Calculated properties

[r²SCAN-D4//ωB97X-D3(BJ)] the gas-phase dissociation Pt(PF3) → Pt + PF3 (remark: not checked against measurements; includes a large, rough spin-orbit shift; a ground state's spin is unsure): bond dissociation energy (BDE) at 0 K = 3.23 eV
[r²SCAN-D4//ωB97X-D3(BJ)] the gas-phase dissociation GaH2I → GaHI + H (remark: not checked against measurements): bond dissociation energy (BDE) at 0 K = 3.13 eV
[PBE0-D3(BJ)//ωB97X-D3(BJ)] gas-phase dissociation BCl2(OiPr) → BCl(OiPr) + Cl (remark: not checked against measurements): bond dissociation energy (BDE) at 0 K = 5.07 eV
[r²SCAN-D4//ωB97X-D3(BJ)] gas-phase dissociation MoCl4(NCMe)2 → MoCl4(NCMe) + MeCN, NCMe: acetonitrile (remark: not checked against measurements): bond dissociation energy (BDE) at 0 K = 0.59 eV